Computed values

step HCOOH* → CHOH* + O* on DMPD-precovered Ru(0001) (1.3 DMPD/nm²), 1.59 nm² cell, dmpd: 2,4-dimethylpentadienyl by r²SCAN+rVV10//rev-vdW-DF2 (remark: the same calculation in rev-vdW-DF2 missed its lab check on clean surfaces' barriers; an adsorbed state may be short-lived) -> reverse barrier referenced to the products adsorbed separately 1.27 eV
formation of Al(CH₃)₂* and H* from AlH(CH₃)₂* on the Al/Ir-terminated IrAl(110) slab with F preadsorbed at an areal density of 9.8 nm⁻², 1.02 nm² cell by optB88-vdW//rev-vdW-DF2 (remark: the same calculation in rev-vdW-DF2 missed its lab check on clean surfaces' barriers; the surface itself rearranges; an adsorbed state may be short-lived; the layer has a lower arrangement that the search missed; the saddle has no imaginary mode on a rigid slab; the layer rearranges into a higher form than its reference, and a lower one may exist; the search may have missed a lower arrangement of the layer; may include a further rebuilding of the surface) -> reverse barrier referenced to the products adsorbed separately 0.48 eV